formula  symmetry  method  result
NiPd6InTe (nickel palladium indium telluride)  P4/mmm  DFT (r2SCAN)  density 10.48 g/cc; decomposition energy ΔE_d (compound minus competing phases) 36 meV per atom; cohesive energy E_c 4.09 eV/atom; DOS(E_F) 0.29 per eV per atom
La2NbO4  Cm  DFT (r2SCAN)  density 6.62 g/cc; decomposition energy ΔE_d (compound minus competing phases) 94 meV per atom; cohesive energy E_c 6.87 eV/atom; DOS(E_F) 0.09 per eV per atom
InBH4  Cmcm  DFT (r2SCAN)  density 2.95 g/cc; decomposition energy ΔE_d (compound minus competing phases) 76 meV per atom; cohesive energy E_c 2.98 eV/atom
Cu2KCl4F  P-1  DFT (r2SCAN)  density 2.99 g/cc; decomposition energy ΔE_d (compound minus competing phases) 28 meV per atom; cohesive energy E_c 3.16 eV/atom